Na$_{2}$Cd$_{3}$SnO$_{6}$ (P3$_{1}$12, no. 151) (temperature: 300) was studied in r2SCAN, where its Γ$_{4ph}$/Γ$_{total}$ of heat-carrying phonons at 300 K (r2SCAN, BTE) equals 14.8 % and its r2SCAN BTE mean free path Λ$_{50}$ at 50% thermal conductivity accumulation at 300 K equals 23.2 nm.
bismuth tungsten oxide (Pca2$_{1}$, no. 29) was studied in G₀W₀@r²SCAN (with r²SCAN's spin-orbit coupling added), where its calculated lowest direct G₀W₀ quasiparticle gap including SOC equals 3.68 eV and its calculated minimum direct gap minus fundamental gap from G0W0 with spin-orbit coupling equals 0.01 eV.
Within PBEsol, Ti$_{3}$Bi (R$\bar{3}$c, no. 167) is found to have an E$_{form}$ of -0.18 eV atom⁻¹.
Within HSE06, CaCd$_{2}$P$_{2}$ (P$\bar{3}$m1, no. 164) is found to have a density of states effective mass of holes calculated with the HSE06 hybrid functional of 0.69 m0, an electron density-of-states effective mass (HSE06) of 0.14 m0, a valence band complexity factor N$_{v}$*K* from HSE06 of 1.3, a smallest principal hole effective mass (HSE06) of 0.52 m0, a HSE06 hole effective mass along the heaviest direction of 0.60 m0 and a smallest HSE06-calculated vertical energy distance from the hole band to the next band near the VB edge of 0.02 eV.